formula & space group & method & result \\
\hline
Mg2HgZnTe4 & I-42m & HSE06 & calculated lowest direct bandgap 1.85 eV \\
HfTeSe4 & P2/m & HSE06+D3 & calculated lowest direct bandgap 1.06 eV; calculated E_g (with SOC) 0.95 eV; density 6.89 g/cm³; decomposition energy (negative if stable) 71 meV atom⁻¹ \\
BaP2 & P21/c, no. 14 & HSE06 & calculated lowest direct bandgap 1.12 eV; calculated E_g (with SOC) 1.12 eV \\
LaS6Sb3 & P21/m, no. 11 & HSE06 & calculated lowest direct bandgap 1.70 eV; density 4.33 g/cm³; decomposition energy (negative if stable) -6 meV atom⁻¹ \\